Simulation summary

When Nb7Ge (space group I4/mmm) is calculated with SOGGA11, the density of states within about 0.2 eV of the Fermi level is 1.095 states/eV per atom.
When Y2GaAl4Si (space group Amm2) (+1.5% biaxial strain in the (001) plane, other dimensions held) is calculated with OFR2, the density of states within about 0.2 eV of the Fermi level is 0.250 states/eV per atom.
We ran PBEsol on BaMgAgGa (space group R3m) (+3.6% uniaxial strain along [0001], other dimensions held) and found that its density of states within about 0.2 eV of the Fermi level is 0.644 states/eV per atom, its mean Fermi velocity is 3.652 10⁵ m/s and its uniaxial stress, positive in tension is 1.732 GPa.
We ran r2SCAN on γ-TiCu (space group P4/nmm) and found that its density of states within about 0.2 eV of the Fermi level is 0.583 states/eV per atom and its mean Fermi velocity is 3.896 10⁵ m/s.
When Cu2RhAl3 (space group P4/mmm) is calculated with r2SCAN, the density of states within about 0.2 eV of the Fermi level is 0.329 states/eV per atom.
When CeRu2CP (space group Cmcm) (+0.75% biaxial strain in the (001) plane) is calculated with PBEsol (remark: doubtful: the average over energy may be far from the value at the Fermi level itself, and can even change the other way), the density of states within about 0.2 eV of the Fermi level is 1.228 states/eV per atom.
When MoSiO2 (space group P3m1) is calculated with HSE06, the density of states within about 0.2 eV of the Fermi level is 0.235 states/eV per atom and the mean Fermi velocity is 7.750 10⁵ m/s.
When Li2Ga3AlIn2 (space group Immm) (on the lattice of Zn2Ga3AlIn2) is calculated with PBEsol, the density of states within about 0.2 eV of the Fermi level is 0.377 states/eV per atom.
We ran PBEsol on Hf4C3O (space group R-3m) (on the lattice of Ti4C3O) and found that its density of states within about 0.2 eV of the Fermi level is 0.245 states/eV per atom.
We ran PBEsol on Gd2BiO2 (space group I4/mmm) (+3% shear strain between [100] and [001]) and found that its density of states within about 0.2 eV of the Fermi level is 0.140 states/eV per atom, its spin polarisation near the Fermi level is -10.76 %, its largest spin moment on one atom is 6.829 μB, its energy relative to the unstrained cell is 1.470 meV/atom and its shear stress is 0.777 GPa.
We ran HSE12 on La3Cu2Ga4 (space group C2/m) and found that its density of states within about 0.2 eV of the Fermi level is 0.403 states/eV per atom.
We ran LDA on MnPd5Si (space group P4/mmm) (+3.6% biaxial strain in the (001) plane) and found that its density of states within about 0.2 eV of the Fermi level is 0.333 states/eV per atom, its spin polarisation near the Fermi level is 23.32 %, its largest spin moment on one atom is 3.592 μB, its magnetocrystalline anisotropy (positive for an easy axis) is -0.040 meV/atom, its magnetocrystalline anisotropy per volume (positive for an easy axis) is -0.439 MJ/m³ and its orbital moment of the most magnetic element is 0.025 μB.